Calculated properties

Formula; System; Method; Remark; log10 of the effective defect diffusivity in cm²/s at 100 °C, Fermi level at the conduction band minimum, including trapping at charge 0; log10 of the effective defect diffusivity in cm²/s at 200 °C, Fermi level at the conduction band minimum, including trapping at charge 0; log10 of the effective defect diffusivity in cm²/s at 300 °C, Fermi level at the conduction band minimum, including trapping at charge 0; log10 of the effective defect diffusivity in cm²/s at 400 °C, Fermi level at the conduction band minimum, including trapping at charge 0
O-site vacancy in amorphous quaternary In–Ga–Zn–O, In:Ga:Zn = 2:3:1; mean over samples; DD-PBE0 + transition-state theory with r2SCAN prefactors; "a learned potential made the glass; not checked against measurements"; -28.5; -22.6; -18.8; -16.0